{"formula": "Co2Sn13", "sg": "P-1, #2", "xc": "r²SCAN", "shear modulus [GPa]": 24, "Young's modulus [GPa]": 62}
{"formula": "VNi2Bi", "sg": "P63/mmc, #194", "xc": "r²SCAN", "shear modulus [GPa]": 35, "Young's modulus [GPa]": 97}
{"formula": "Y2Fe3Si4", "sg": "Cmcm, #63", "xc": "r²SCAN", "shear modulus [GPa]": 70, "Young's modulus [GPa]": 176}
{"formula": "TiNb4Te2Se6", "sg": "P63/mmc", "xc": "GGA-PBEsol", "shear modulus [GPa]": 57, "Young's modulus [GPa]": 140}
{"formula": "Fe3VS4", "sg": "Cc, #9", "xc": "r2SCAN+rVV10", "shear modulus [GPa]": 46, "Young's modulus [GPa]": 117}
{"formula": "NaMn3V4O12", "sg": "Im-3, #204", "xc": "r2SCAN+U", "shear modulus [GPa]": 105, "Young's modulus [GPa]": 271}
{"formula": "TiVAs2", "sg": "P21/m, #11", "xc": "GGA-PBEsol", "shear modulus [GPa]": 66, "Young's modulus [GPa]": 170}
{"formula": "Na9Ni7Al12O36", "sg": "C2/m", "xc": "r²SCAN", "shear modulus [GPa]": 57, "Young's modulus [GPa]": 142}